Simulation summary

CsInTe2 (Ama2, no. 40) was studied in PBEsol, where its directionally averaged hole effective mass (harmonic mean) equals 0.423 m₀.
AuGaS2 (I-42d, no. 122) was studied in PBEsol, where its D_calc equals 6.625 g/cc, its length of lattice vector a equals 5.580 Å and its average distance from the Au site to its 4 nearest neighbors equals 2.467 Å.
AsOF (Cc, no. 9) was studied in PBEsol+D3(BJ), where its calculated VBM–CBM gap equals 4.1 eV.
HfSe2 (R-3m) was studied in vdW-DF3-opt2, where its E_form equals -1.3 eV atom⁻¹.
EuPt (Cmcm, no. 63) was studied in PBEsol+SOC, where its magnetic moment equals 3.4 Bohr magnetons per atom.
Within HSE06, Y3ZrAs4 (Cmmm, no. 65) is found to have a DOS within ~0.2 eV of EF of 0.212 states/eV per atom.
Within v2-sregTM, CuPtNi2Al2 (Amm2, no. 38) is found to have a DOS within ~0.2 eV of EF of 0.430 states/eV per atom.
Nb2PtLi3 (Pmm2, no. 25) (cell parameters taken from Nb2PtPd3) was studied in HSE06, where its DOS within ~0.2 eV of EF equals 0.357 states/eV per atom.